formula	space group	experimental value	method	result
TbThSe2	R-3m	-	DFT-PBEsol	mass per unit volume 9.42 g/cc; DOS(E_F) 0.62 per eV per atom
Nb3C2H	Immm	-	DFT-r2SCAN	mass per unit volume 7.68 g/cc; decomposition energy ΔE_d (compound minus competing phases) -3 meV per atom; crystal binding energy relative to isolated atoms 6.76 eV/atom; DOS(E_F) 0.26 per eV per atom
KV4O9	Pc	-	r²SCAN+U	mass per unit volume 3.24 g/cc; decomposition energy ΔE_d (compound minus competing phases) 57 meV per atom
Mg4Se3S	R3m	-	r²SCAN+rVV10	mass per unit volume 3.88 g/cc; decomposition energy ΔE_d (compound minus competing phases) 14 meV per atom; crystal binding energy relative to isolated atoms 3.82 eV/atom
Cs2AgTaTe4	Fddd	-	DFT-r2SCAN	mass per unit volume 5.21 g/cc; decomposition energy ΔE_d (compound minus competing phases) -18 meV per atom; crystal binding energy relative to isolated atoms 3.49 eV/atom
Ag2NbSbO6	R-3	-	DFT-r2SCAN	mass per unit volume 7.29 g/cc; decomposition energy ΔE_d (compound minus competing phases) 37 meV per atom; crystal binding energy relative to isolated atoms 4.74 eV/atom
Re3Al2B	P4132	-	DFT-r2SCAN	mass per unit volume 13.22 g/cc; decomposition energy ΔE_d (compound minus competing phases) 295 meV per atom; crystal binding energy relative to isolated atoms 6.08 eV/atom; DOS(E_F) 0.86 per eV per atom
ZrNbC	P4/nmm	-	DFT-PBEsol	mass per unit volume 7.42 g/cc; decomposition energy ΔE_d (compound minus competing phases) 66 meV per atom; DOS(E_F) 0.63 per eV per atom
Cu2In3Sn	Fmm2	-	DFT-r2SCAN	mass per unit volume 8.29 g/cc; decomposition energy ΔE_d (compound minus competing phases) 69 meV per atom; crystal binding energy relative to isolated atoms 3.03 eV/atom; DOS(E_F) 0.29 per eV per atom
CaMg2Pd	Cmcm	-	DFT-r2SCAN	mass per unit volume 3.51 g/cc; decomposition energy ΔE_d (compound minus competing phases) -10 meV per atom; crystal binding energy relative to isolated atoms 2.88 eV/atom; DOS(E_F) 0.54 per eV per atom
GaAl4As5	R3m	-	r²SCAN+rVV10	mass per unit volume 4.04 g/cc; decomposition energy ΔE_d (compound minus competing phases) 3 meV per atom; crystal binding energy relative to isolated atoms 3.90 eV/atom
chalcopyrite LiAlTe2	-	-	DFT-r2SCAN	mass per unit volume 3.98 g/cc; decomposition energy ΔE_d (compound minus competing phases) -57 meV per atom; crystal binding energy relative to isolated atoms 3.28 eV/atom
KBaHgSbO6	F-43m	-	r²SCAN+rVV10	mass per unit volume 7.03 g/cc; decomposition energy ΔE_d (compound minus competing phases) 205 meV per atom; crystal binding energy relative to isolated atoms 3.85 eV/atom; DOS(E_F) 0.53 per eV per atom
HfZrCl8	I-4m2	-	r²SCAN+rVV10	mass per unit volume 4.12 g/cc; decomposition energy ΔE_d (compound minus competing phases) 84 meV per atom; crystal binding energy relative to isolated atoms 4.40 eV/atom
CsMo3O9	P6/mmm	-	r²SCAN+rVV10	mass per unit volume 5.24 g/cc; decomposition energy ΔE_d (compound minus competing phases) 19 meV per atom; crystal binding energy relative to isolated atoms 5.62 eV/atom; DOS(E_F) 0.11 per eV per atom
BaCu3S3	Pm-3n	-	DFT-r2SCAN	mass per unit volume 5.21 g/cc; decomposition energy ΔE_d (compound minus competing phases) -22 meV per atom; crystal binding energy relative to isolated atoms 4.14 eV/atom; DOS(E_F) 0.29 per eV per atom
wurtzite AlP	P6_3mc	AlP (F-43m): cohesive energy 193 kcal/mol (four-coordinate structure); AlP (sphalerite, F-43m): density 2.36 g/cm³ (X-ray density)	DFT-r2SCAN	mass per unit volume 2.34 g/cc; decomposition energy ΔE_d (compound minus competing phases) 5 meV per atom; crystal binding energy relative to isolated atoms 4.23 eV/atom
Hg9Po4Se5	I-4m2	-	r²SCAN+rVV10	mass per unit volume 8.54 g/cc; decomposition energy ΔE_d (compound minus competing phases) 43 meV per atom; crystal binding energy relative to isolated atoms 1.78 eV/atom; DOS(E_F) 0.01 per eV per atom
BaIrSi3	I4mm	-	DFT-r2SCAN	mass per unit volume 7.09 g/cc; decomposition energy ΔE_d (compound minus competing phases) 66 meV per atom; crystal binding energy relative to isolated atoms 5.19 eV/atom; DOS(E_F) 0.34 per eV per atom
Ir2WO6	P321	-	r²SCAN+U	mass per unit volume 11.47 g/cc; decomposition energy ΔE_d (compound minus competing phases) 123 meV per atom
delta-NH4Br	-	NH4Br (cubic, Pm-3m): density 2.446 g/cm³ (single crystal, 250 K)	rev-vdW-DF2	mass per unit volume 2.53 g/cc; decomposition energy ΔE_d (compound minus competing phases) -87 meV per atom
Y2HfS5	Pnma	-	r²SCAN+rVV10	mass per unit volume 5.36 g/cc; decomposition energy ΔE_d (compound minus competing phases) -13 meV per atom; crystal binding energy relative to isolated atoms 6.05 eV/atom
YCrWO6	P312	-	DFT-r2SCAN	mass per unit volume 6.39 g/cc; decomposition energy ΔE_d (compound minus competing phases) 37 meV per atom; crystal binding energy relative to isolated atoms 6.47 eV/atom
Pt2MoO4	P2/c	-	DFT-r2SCAN	mass per unit volume 10.55 g/cc; decomposition energy ΔE_d (compound minus competing phases) 27 meV per atom; crystal binding energy relative to isolated atoms 5.35 eV/atom; DOS(E_F) 0.15 per eV per atom